Simulation summary

ZnGa2Al3 (space group P-1) was studied in r2SCAN, where its formation energy equals 0.08 eV per atom.
Within r2SCAN+U, CaMg2NpO6 (space group R3) is found to have an average Bader charge of Ca of 1.60 e, an average Bader charge of Mg of 1.76 e, an average Bader charge of Np of 2.80 e and an average Bader charge of O of -1.32 e.
Within r2SCAN, the 99Ru Mössbauer spectrum of RuMo2Se4 (space group P-1) is found to have an isomeric shift of ruthenium referred to Ru metal of -0.37 mm/s, a Ru quadrupole coupling constant of 0.31 mm/s, a Vzz(Ru) of 3.96 ×10²¹ V/m² and a ruthenium electric field gradient (EFG) asymmetry parameter of 0.93.
Within r2SCAN, Y2Pd4AlSn3 (space group P-4m2) is found to have a 4d orbital population per Y atom (occupied states) of 1.9, a barycentre of the filled part of the Y 4d band referenced to the Fermi energy of -2.09 eV, a 4d orbital population per Pd atom (occupied states) of 9.3, a barycentre of the filled part of the Pd 4d band referenced to the Fermi energy of -3.54 eV, a 3p orbital population per Al atom (occupied states) of 2.2 and a barycentre of the filled part of the Al 3p band referenced to the Fermi energy of -3.14 eV.
Within r2SCAN, ZrTi4In3 (space group P4/mmm) is found to have a 11 component of the elastic stiffness tensor in Voigt notation of 133 GPa, a 12 component of the elastic stiffness tensor in Voigt notation of 108 GPa, a 13 component of the elastic stiffness tensor in Voigt notation of 63.0 GPa, a 33 component of the elastic stiffness tensor in Voigt notation of 144 GPa, a 44 component of the elastic stiffness tensor in Voigt notation of 61.3 GPa and a 66 component of the elastic stiffness tensor in Voigt notation of 93.8 GPa.
Within r2SCAN+U, RbFeCrF6 (space group C2) is found to have an electron band mass of 19.00 m₀.
Ba3Au3Ga (space group C2/m) was studied in r2SCAN, where its 46 component of the elastic stiffness tensor in Voigt notation equals 1.9 GPa.
Within r2SCAN, ScRuGa2 (space group P2_1/m) is found to have a L* value of 77, a CIE a* of 1, a b* value of 3 and a C*ab of 3.
BaPd2Au10 (space group Fmmm) was studied in r2SCAN, where its spectral reflectance R(λ) at 450 nm equals 48 %, its spectral reflectance R(λ) at 550 nm equals 53 %, its spectral reflectance R(λ) at 633 nm equals 57 % and its spectral reflectance R(λ) at 650 nm equals 58 %.
Within r2SCAN+rVV10, Cs2AuI4 (space group P4/mmm) is found to have an electron density-of-states effective mass of 3.1 m₀, a conduction band effective density of states Nc at 300 K of 1.4e+20 cm⁻³, a splitting between the lowest CB and the next like-spin CB of 1.67 eV, a hole effective mass of 1.5 m₀, a DOS effective mass m*_DOS (holes) of 2.7 m₀ and a VB effective density of states at 300 K of 1.1e+20 cm⁻³.
Within r2SCAN+rVV10, PdPaI6 (space group C2/m) is found to have a magnitude of the Pd spin magnetic moment with spin-orbit coupling of 0.39 μB.
Within HSE06, CrVF5 (space group C2/c) is found to have a maximum absolute site-projected moment within Cr spheres of 3.12 μB and a maximum absolute site-projected moment within V spheres of 1.54 μB.
Within r2SCAN, YCo4 (space group I4/mmm) is found to have a 4d orbital population per Y atom (occupied states) of 2.3, a barycentre of the filled part of the Y 4d band referenced to the Fermi energy of -2.64 eV, a 3d orbital population per Co atom (occupied states) of 7.7 and a barycentre of the filled part of the Co 3d band referenced to the Fermi energy of -2.91 eV.
ScCu3Si2 (space group Immm) was studied in r2SCAN, where its Sc-3d N(EF) per eV per Sc atom equals 0.57, its Cu-3d N(EF) per eV per Cu atom equals 0.10 and its Si-3p N(EF) per eV per Si atom equals 0.28.
Within r2SCAN, TiTaNb4 (space group C2/m) is found to have a smallest niobium–niobium separation d_min of 2.80 Å, a nearest-neighbour bond length d(Ta–Nb) of 2.85 Å and a nearest-neighbour bond length d(Ti–Nb) of 2.87 Å.
Within r2SCAN, Eu3Gd(PO4)4 (space group Cm) is found to have a VB effective density of states at 300 K of 7.6e+20 cm⁻³, a spacing between the uppermost valence band and the next one of like spin of 0.01 eV and an absolute VBM↑–VBM↓ separation of 0.21 eV.
Rb2PaUS6 (space group Fm-3m) was studied in r2SCAN+rVV10, where its computed smallest direct gap equals 1.04 eV and its computed electronic band gap Eg with SOC included equals 0.86 eV.
Zr2AuZn (space group Amm2) was studied in r2SCAN, where its formation energy equals -0.42 eV per atom.
Within r2SCAN, Co3Ni2Pt3 (space group Immm) is found to have a magnetization of 1.00 T and a spin polarisation P(EF) of -68 %.
Within r2SCAN+rVV10, Sr5SiSb2 (space group Pnma) is found to have a formation energy relative to the convex hull of 3 meV per atom, a cohesive energy per atom of 3.51 eV per atom, a density of 4.15 g/cc and a formation enthalpy with spin-orbit coupling of -0.994 eV per atom.
SrWON2 (space group Pmc21) was studied in r2SCAN, where its nearest-neighbour bond length d(W–N) equals 1.80 Å, its nearest-neighbour bond length d(W–O) equals 1.91 Å and its nearest-neighbour bond length d(Sr–O) equals 2.57 Å.
Within r2SCAN+rVV10 shifted to the HSE06 gap, CePuBr6 (space group C2/m) is found to have a long-wavelength index of refraction of 1.79, a high-frequency relative permittivity of 3.20, a RI at 589 nm of 1.82, a long-wavelength birefringence of 0.062, a birefringence at a wavelength of 589 nm of 0.069 and an Abbe value of 38.
Within r2SCAN+rVV10 shifted to the HSE06 gap, BaCl4 (space group P-1) is found to have a refractive index at 589 nm for light polarized at 39° to b of 1.70, a refractive index n for 589 nm light polarised at 24° to the c axis of 1.72 and a n(589 nm) at 43° from the a axis of 2.51.
Hf2Mn2Al (space group P4/mbm) was studied in r2SCAN, where its ε2^inter(3 eV) equals 16 and its ε2^inter(5 eV) equals 8.2.
AgSc2S4 (space group Fd-3m) was studied in r2SCAN, where its sulfur electric field gradient (EFG) asymmetry parameter equals 0.00, its magnitude of the S quadrupole coupling constant equals 8.03 MHz and its highest-frequency S NQR line equals 4.01 MHz.
Within r2SCAN+rVV10, Ba2GeSbTe5 (space group Cmc2_1) is found to have a Vzz(Ge) of -4.35 ×10²¹ V/m², a germanium electric field gradient (EFG) asymmetry parameter of 0.62, a magnitude of the Ge quadrupole coupling constant of 20.6 MHz, a highest-frequency Ge NQR line of 3.33 MHz, a Vzz(Sb) of -10.0 ×10²¹ V/m² and an antimony electric field gradient (EFG) asymmetry parameter of 0.62.
Ba2Sr6MnTi7O24 (space group Cmm2) was studied in r2SCAN+U, where its formation energy relative to the convex hull equals 14 meV per atom and its density equals 5.42 g/cc.
Yb4Cu2Sn5 (space group Pmmn) was studied in r2SCAN, where its computed energy band gap equals 0.00 eV.
Within r2SCAN, TlPt2S3 (space group P-3m1) is found to have an average Bader charge of Tl of 0.63 e, an average Bader charge of Pt of 0.27 e and an average Bader charge of S of -0.39 e.
Within r2SCAN, VW2Ir9 (space group P4/mmm) is found to have an unscreened plasma frequency of 5.13 eV, a √⟨v_F²⟩ of 5.20 ×10⁵ m/s, a ρλ of 10.7 ×10⁻¹⁶ Ω m², a lowest Drude plasma frequency of 4.67 eV, an ωp,max of 5.35 eV and a ρ0λ along the best axis of 9.99 ×10⁻¹⁶ Ω m².
Within r2SCAN+rVV10, TlMgScTe3 (space group P2_1/m) is found to have a nearest-neighbour bond length d(Mg–Te) of 2.72 Å, a nearest-neighbour bond length d(Sc–Te) of 2.88 Å and a nearest-neighbour bond length d(Tl–Te) of 3.38 Å.
La2ScMgO (space group P4/mmm) was studied in r2SCAN, where its Vzz(O) equals -2.98 ×10²¹ V/m², its oxygen electric field gradient (EFG) asymmetry parameter equals 0.00, its magnitude of the O quadrupole coupling constant equals 1.84 MHz and its highest-frequency O NQR line equals 0.553 MHz.